Computed values

formula  symmetry  system  functional  remark  result
Co(0001) (clean surface)  -  B atom (in BH2; bonded to 2 H, and to 3 Co of the surface) of the adsorbed product of the step BH3 → BH2* + H*, coverage 1.19 per nm²  RPBE ΔSCF on r2SCAN+rVV10 geometries  not checked against measurements; the product may have lower forms  B 1s BE shift from B with 3 bonded H neighbors in BH$_{3}$ vapor (WF of the adsorbate-free surface added) -4.97 eV
h-BN  P63/mmc  N on B's site next to interstitial H, at the measured lattice, charge +1, atom: B with 3 N at 1.43 to 1.47 Å, 2.5 Å from the defect  PBEsol ΔSCF on r2SCAN geometries  such values missed their lab check, which had only other elements  B 1s BE shift vs. pristine crystal 1.32 eV
hydroxylated α-cristobalite SiO$_{2}$(101) (single silanols, 4.9 OH/nm²)  -  B atom (in a molecule with no bond to the surface; bonded to 3 O) of intact adsorbed B(OEt)3, coverage 0.61 per nm²  r2SCAN ΔSCF on r2SCAN+rVV10 geometries  not checked against measurements  core-level B 1s binding-energy shift (relative to B bonded to 3 O in gaseous B(OEt)3) 0.96 eV; initial-state part of the B 1s shift (relative to B bonded to 3 O in gaseous B(OEt)3) 1.59 eV; final-state (screening) part of the B 1s shift (relative to B bonded to 3 O in gaseous B(OEt)3) -0.63 eV
4H-SiC  P6$_{3}$mc  Cl–B complex (ClC–BSi), 4H polytype, charge 0, on the C site with 4 Si at 1.88 to 1.90 Å and the Si site with 4 C at 1.88 to 1.89 Å, atom: B with 3 C at 1.64 to 1.65 Å, part of the defect  r2SCAN ΔSCF  such values missed their lab check, which had only other elements  B 1s core-level shift with respect to B_Si in the -1 charge state 0.47 eV; B 1s initial-state CLS vs. B_Si (q = -1) 0.95 eV; final-state component of the B 1s CLS (vs. B_Si with q = -1) -0.48 eV
rock-salt MgO  -  Li–B complex (LiMg–BMg), charge 0, atom: B with 3 O at 1.40 to 1.43 Å, 2 Mg at 2.41 Å and 1 Li at 2.43 Å, part of the defect  r2SCAN ΔSCF  such values missed their lab check, which had only other elements  B 1s core-level shift with respect to B_Mg in the +1 charge state -0.64 eV; B 1s initial-state CLS vs. B_Mg (q = +1) -0.68 eV; final-state component of the B 1s CLS (vs. B_Mg with q = +1) 0.04 eV